DFT results

With r2SCAN+rVV10, we obtain for Cs2CuVS4 (Fddd) an electron effective mass along a of 1.8 m_0, a me* along c of 4.2 m_0 and an electron m* (∥ b) of 4.9 m_0.
With r2SCAN meta-GGA, we obtain for Rb3LuF6 (C2/m, #12) an effective mass of conduction electrons along a direction inclined 8° to the reciprocal lattice vector a* of 0.51 m_0, an electron m* (∥ b) of 0.53 m_0 and a me* at 8° from c of 0.57 m_0.
Calculations on RbAgMnCl6 (C2, #5) with r2SCAN+U+rVV10 yield an electron m* (∥ b) of 7.2 m_0 and an effective mass of conduction electrons along a direction inclined 5° to the reciprocal lattice vector a* of 29 m_0.
With r2SCAN+rVV10, we obtain for Sr2ZnBi2 (Pbcm) a me* along c of 0.49 m_0, an electron effective mass along a of 0.93 m_0 and an electron m* (∥ b) of 1.1 m_0.
Calculations on SrPd(PO4)2 (P-3, #147) with r2SCAN meta-GGA yield an electron effective mass in the ab plane of 14 m_0 and a me* along c of 44 m_0.
With r2SCAN meta-GGA, we obtain for BaIn2F8 (C2/m) an electron m* at 10° relative to [10−1] of 0.44 m_0, an electron m* at 17° relative to [101] of 0.52 m_0 and an electron m* (∥ b) of 0.53 m_0.
With r2SCAN+rVV10, we obtain for CaIn2Te4 (Cccm, #66) an electron effective mass along a of 0.21 m_0, a me* along c of 0.36 m_0 and an electron m* (∥ b) of 0.49 m_0.
With r2SCAN+rVV10, we obtain for Tl3Ac2PuSe6 (C2/m, #12) an effective mass of electrons at an angle of 13° to the crystallographic a axis of 7.9 m_0, an electron m* (∥ b) of 18 m_0 and an electron effective mass along a direction 13° from the reciprocal axis c* of 24 m_0.
Calculations on CaGdON (P4/mmm, #123) with r2SCAN meta-GGA yield an electron effective mass in the ab plane of 0.070 m_0 and a me* along c of 2.1 m_0.
Calculations on MgSO4·11H2O (P-1) with r2SCAN+rVV10 yield a me* along c of 0.61 m_0 and an effective mass of electrons in the plane perpendicular to that direction of 0.54 m_0.
Calculations on H2TeO4 (P21/c) with r2SCAN+rVV10 yield a me* at 13° from c of 0.54 m_0, an electron m* (∥ b) of 0.59 m_0 and an effective mass of conduction electrons along a direction inclined 13° to the reciprocal lattice vector a* of 0.64 m_0.
With r2SCAN+rVV10, we obtain for C15H16O4S (P-1) a conduction-band effective mass at 23° to the b direction of 8.4 m_0 and an electron m* at 7° relative to [11−1] of 13 m_0.